{"formula": "Cr₃Si/ZnS(001) contact", "xc": "r²SCAN", "interface energy [J/m²]": 1.86}
{"formula": "ZrSi/CdSe(0001) contact", "xc": "r²SCAN", "interface energy [J/m²]": -0.335}
{"formula": "ZrSi₂/AlGaAs₂(110) contact", "xc": "r²SCAN", "interface energy [J/m²]": 0.819}
{"formula": "VSi₂/ZnTe(110) contact", "xc": "r²SCAN", "interface energy [J/m²]": 1.72}
{"formula": "Sr₅Si₃/Ge(110) contact", "xc": "r²SCAN", "interface energy [J/m²]": -0.131}
{"formula": "Al on In2AsP(001)", "xc": "r²SCAN", "interface energy [J/m²]": 0.472}
{"formula": "Sb/InP(110) contact", "xc": "r²SCAN", "interface energy [J/m²]": 0.660}
{"formula": "Pd₂Si/InGaP₂(110) contact", "xc": "r²SCAN", "interface energy [J/m²]": 0.917}
{"formula": "AuAl2 on In2AsP(001)", "xc": "r²SCAN", "interface energy [J/m²]": 0.703}
{"formula": "GdSi/InP(110) contact", "xc": "r²SCAN", "interface energy [J/m²]": -0.410}
{"formula": "Sn/AlAs(110) contact", "xc": "r²SCAN", "interface energy [J/m²]": 0.661}
{"formula": "IrO₂/CdSe(0001) contact", "xc": "r²SCAN", "interface energy [J/m²]": 0.119}
{"formula": "C₄₉-TiSi₂/AlP(001) contact", "xc": "r²SCAN", "interface energy [J/m²]": 0.552}
{"formula": "Zn/Ga₂AsSb(001) contact", "xc": "r²SCAN", "interface energy [J/m²]": 0.588}
{"formula": "NiGa/AlAs(110) contact", "xc": "r²SCAN", "interface energy [J/m²]": 1.10}
{"formula": "Nb/InAs(110) contact", "xc": "r²SCAN", "interface energy [J/m²]": 0.170}
{"formula": "Ru₂Si/SiGe(110) contact", "xc": "r²SCAN", "interface energy [J/m²]": -0.00783}
{"formula": "Au on AlP(110)", "xc": "r²SCAN", "interface energy [J/m²]": 0.665}
{"formula": "NiSi/BAs(001) contact", "xc": "r²SCAN", "interface energy [J/m²]": 1.33}
{"formula": "LaSi/InP(100) contact", "xc": "r²SCAN", "interface energy [J/m²]": -0.937}
{"formula": "IrO2 on GaP(001)", "xc": "r²SCAN", "interface energy [J/m²]": -1.68}
{"formula": "NiGe/BAs(001) contact", "xc": "r²SCAN", "interface energy [J/m²]": 1.04}
{"formula": "Pt/SiGe(110) contact", "xc": "r²SCAN", "interface energy [J/m²]": -3.43}
{"formula": "Ta/InAlAs₂(001) contact", "xc": "r²SCAN", "interface energy [J/m²]": 0.266}